Compound  System  Functional  Remark  ∫(ρ↑ − ρ↓) dV over the atom's Voronoi cell [electrons]
Si  point defect Cr_Si, charge 0, spin 1, about Td symmetry, nucleus: Si with 3 Si at 2.35 Å and 1 Cr at 2.44 Å, 2.44 Å from the atom with the most spin, mean of 4 alike  DD-PBE0 on HSE06 geometries  may be spin-contaminated  -0.141